compound  system  theory  d_W–H (newly formed bond, final state) [Å]
α-cristobalite SiO₂(101) at a hydroxyl coverage of 4.9 nm⁻² (one OH per silanol Si)  reaction O-W(NtBu)2(NMe2)* → O-WH(NtBu)2* + MeN=CH2 (β-hydride elimination; following O-H* + W(NtBu)2(NMe2)2 → O-W(NtBu)2(NMe2)* + HNMe2; the grafted W is bonded to one O of the surface), cell area 1.63 nm²  r2SCAN+rVV10  1.70